Simulation summary

- O-doped Σ9 (221)[1-10] symmetric tilt grain boundary in bcc W, 1 solute atom per 0.90 nm²: r2SCAN meta-GGA (remark: not checked against measurements) surface binding energy of the solute relative to an interstitial site in bulk W, negative for binding, at the most stable site on either fracture surface -5.33 eV